We ran DFT-PBEsol on the (110) face of GaP (9.7 Å thick) (remark: doubtful: it includes the strain energy of another functional's geometry) and found that its γ_surf is 0.88 J/m2. In experiments on it, the surface energy is 1.9 J/m² (zinc-blende, (110) face).
When the (100) surface of Zr5CN4 in C2/m (9.3 Å film) is calculated with DFT-PBEsol, the γ_surf is 2.86 J/m2.